DFT-PBEsol gives a two-dimensional (2D) nanosheet of Hf₂Pt₂Se₇S a ΔEf of -0.8 eV atom⁻¹. DFT-PBEsol gives MgZn3O4 (Cm) a ΔEf of -1.8 eV atom⁻¹. DFT-PBEsol predicts that Rb4PdPtCl8 (I4/mmm) has a ΔEf of -1.4 eV atom⁻¹. PET-OMAD-S (machine-learned potential) gives AuGa (Pnma, orthorhombic) a ΔEf of -0.2 eV atom⁻¹. WC gives TaRu₃ (Pm3̄m, cubic) (remark: doubtful: it includes the strain energy of another functional's geometry) a ΔEf of -0.2 eV atom⁻¹. TPSS gives WAu₃ (Fm3̄m, cubic) a ΔEf of 0.5 eV atom⁻¹. DFT-PBEsol gives Ni2AsBi (P-6m2) a ΔEf of -0.1 eV atom⁻¹. DFT-r2SCAN gives B19 WIr (Pmma, orthorhombic) a ΔEf of -0.3 eV atom⁻¹.